[r2SCAN meta-GGA] Ag at the Σ3 (111)[1-10] STGB in bcc Mo, on Mo sites, solute coverage 1.45 atoms/nm²: shortest Ag-Mo distance = 2.87 Å, Bader charge of the Ag solute = -0.55 e, expansion normal to the boundary, relative to the clean one = 0.04 Å